Computed values

Formula; Space group; Case; Method; Remark; Result
the gas-phase dissociation BMe(AsH3) → BMe + AsH3; -; -; CCSD(T)//ωB97X-D3(BJ); "not checked against measurements; a ground state's spin is unsure"; bond dissociation energy at 0 K 0.01 eV
gas-phase dissociative electron attachment e⁻ + MoCl2(NCMe)2 → MoCl(NCMe)2⁻ (rearranged) + Cl; -; NCMe: acetonitrile; B2GP-PLYP-D3(BJ)//ωB97X-D3(BJ); not checked against measurements; thermochemical threshold energy at 0 K 2.57 eV
bulk ZrF4; C2/c; etch reaction ZrF4(s) + 2 C2H6(g) → ZrF2(C2H5)2(g) + 2 HF(g); ωB97M-V//r²SCAN+rVV10; only r2SCAN+rVV10 has a lab check's verdict; overall reaction energy per atom removed 7.55 eV
tetragonal WSi2; I4/mmm, No. 139; Cu(i) migration; PBEsol on r²SCAN geometries; not checked against measurements; "migration barrier (within the (001) plane) 3.19 eV; upper bound on the migration barrier (in all three dimensions) 3.88 eV"
reaction Al(CH3)2(Cp)* → Al(CH3)2* + (Cp)* on Al/Rh-terminated RhAl(110); -; -; rev-vdW-DF2; "this method missed its lab check; only an estimate, as no saddle converged"; "activation barrier from the adsorbed reactant 0.31 eV; energy of the transition state relative to the gas-phase reactant -2.10 eV"
bare Ru(0001); -; "C atom (in CH3; bonded to 3 H, and to 3 Ru of the surface; one of 2 alike) of reacted AlMe3 (split into CH3Al (on Ru) and 2 × CH3 (on Ru)), coverage 0.99 per nm²"; RPBE ΔSCF on r²SCAN+rVV10 geometries; "not checked against measurements; other products may be lower"; core-level C 1s binding-energy shift (relative to C bonded to 3 H and Al in gaseous AlMe3, after adding the adsorbate-free surface's work function) -0.32 eV
otherwise H-terminated 4H-SiC(000-1) with bilayer steps; -; "reaction B(CH3)3(g) → B(CH3)2* + CH3* (dissociative adsorption; B(CH3)2 goes to the C atom and CH3 to the Si atom) at an atom of a step's edge and a top atom bonded to it (bare Si and bare C), 2.62 nm² cell"; RPBE//r²SCAN+rVV10; not checked against measurements; "adsorption energy before reaction (negative if bound) 0.02 eV; reaction energy (from the separated reactants to the product) -1.59 eV"
gas-phase dissociative ionization e⁻ + SnH(NMe2) → SnH + NMe2⁺ + 2 e⁻; -; -; B2GP-PLYP-D3(BJ)//ωB97X-D3(BJ); "not checked against measurements; a ground state's spin is unsure; the ion is taken intact, though it has a lower isomer"; thermochemical threshold energy at 0 K 11.60 eV
gaseous Nb(SH); -; name: (sulfanyl)niobium; ωB97M-V//ωB97X-D3(BJ); -; change in the cation's energy on relaxing from the neutral's geometry -0.02 eV
dissociation of adsorbed CH3CCH into adsorbed CH3CC and an adsorbed H atom on Ni-terminated δ-Ni2Si(100) (axes b < a < c); -; -; rev-vdW-DF2; this method missed its lab check; "activation barrier from the adsorbed reactant 0.98 eV; energy of the transition state relative to the gas-phase reactant -1.00 eV"
rhombohedral ZnInGaO4; R3m, No. 160; Pt(Ga); r²SCAN with HSE06 band edges; "not converged with the cell's size; spin-orbit coupling matters here, and is left out; less sure for a partly filled d or f shell; the host's gap may be too narrow"; "transition level above valence band (+2/+1) 0.42 eV; transition level below conduction band (+2/+1) 2.61 eV"
MoSi2; -; step along [001] on the (110) surface, C11b structure, unreconstructed, one layer high, from the vicinal (320) surface with terraces 11.3 Å wide, mean over the Si atoms with 8 neighbours within 3.13 Å; PBEsol; -; "outward displacement from the bulk site (normal to the vicinal surface) -0.02 Å; mean change in its bond lengths from the bulk -0.3 %"